Computed values

Task: estimate the rev-vdW-DF2 result for TaV$_{2}$Pd$_{2}$ (Fmmm, no. 69) (remark: doubtful: it includes the strain energy of another functional's geometry).
Answer: alloy formation enthalpy from the I4/mmm parent compounds Ta$_{3}$Pd$_{2}$ and V$_{3}$Pd$_{2}$ 63.19 meV per atom